DFT results

In<sub>3</sub>AlN<sub>4</sub> [C2/m, #12], -1% [001] uniaxial strain | PET-OMAD-S (machine-learned potential) | E<sub>strain</sub> 0.705 meV per atom | σ (uniaxial, tension positive) -2.008 GPa
Al<sub>3</sub>GaP<sub>4</sub> [Cm, #8], +1.2% [010] uniaxial strain | PET-MAD-S 1.6 (machine-learned potential) | E<sub>strain</sub> 1.133 meV per atom | σ (uniaxial, tension positive) 1.492 GPa
tausonite (SrTiO<sub>3</sub>), biaxial ε<sub>∥</sub> = +0.5%, (001) plane | SevenNet-l3i5+D3(BJ) (machine-learned potential) | E<sub>strain</sub> 0.657 meV per atom | average of the two in-plane principal stresses (tension taken as positive) 1.735 GPa
CSi<sub>9</sub> [Cm, #8], -1.2% [001] uniaxial strain | Tersoff (force field) | E<sub>strain</sub> 1.578 meV per atom | σ (uniaxial, tension positive) -2.403 GPa
SnGeSi2O8 [P1], +1.2% biaxial strain in the (001) plane | PET-OMAD-S (machine-learned potential) | E<sub>strain</sub> 0.436 meV per atom | average of the two in-plane principal stresses (tension taken as positive) 0.374 GPa
HfSSe [P3m1, #156], biaxial ε<sub>∥</sub> = -1.5%, (0001) plane | PBE+D3(BJ) | E<sub>strain</sub> 5.822 meV per atom | average of the two in-plane principal stresses (tension taken as positive) -2.460 GPa
NaAgO [F-43m], +2% biaxial strain in the (001) plane, other dimensions held | PET-MAD-S 1.6 (machine-learned potential) | E<sub>strain</sub> 6.000 meV per atom | average of the two in-plane principal stresses (tension taken as positive) 3.138 GPa
In<sub>3</sub>As<sub>2</sub>Sb [P3m1, #156], +0.75% [11-20] uniaxial strain | PBEsol | E<sub>strain</sub> 0.189 meV per atom | σ (uniaxial, tension positive) 0.373 GPa